Simulation summary

| Crystal | Space group | System | Functional | Result |
|---|---|---|---|---|
| FeLiCsS2 | Cmme, no. 67 | - | hybrid DFT (HSE06) | calculated maximum gap around the Fermi energy 1.889 eV; calculated E_LUMO − E_HOMO 1.889 eV; highest spin magnetic moment among all atomic sites 3.526 μ_B |
| CrNa3H6 | R-3, no. 148 | Cd(Cr), 1 in 7 | DFT-LDA | calculated maximum gap around the Fermi energy 1.233 eV; calculated E_LUMO − E_HOMO 0.000 eV |
| In4AuIrCa2 | Pm, no. 6 | - | DFT (PBEsol) | cell volume per atom 22.5 A^3/atom |
| RhAg2In | P4/mmm | neutral In-on-Rh antisite, 32-atom cell | DFT (r2SCAN) | mean radial shift ⟨Δr⟩ of the defect's first neighbours (negative if inward) 0.065 Å; largest displacement magnitude among host-lattice atoms 0.148 Å |